Al7CoO48W8Y8 (110) surface (space group P1), non-spin-polarized by r²SCAN+rVV10 (remark: may be polar) -> surface energy per unit area 1.7 J/m2
Zr5N4 (space group I4/m) by r2SCAN -> calculated density 7.02 g/cc, energy relative to competing phases 5 meV per atom, cohesion energy 7.04 eV per atom, density of states at the Fermi level 0.51 per eV per atom